Calculated properties

compound	symmetry	system	theory	lowest zone-center optical phonon frequency (negative if imaginary) [1/cm]
GaB2NAs2	P3m1	P = 6 GPa	r²SCAN	110.4
VNb2Rh3	P4/mmm	-	SevenNet-l3i5 (machine-learned potential)	71.71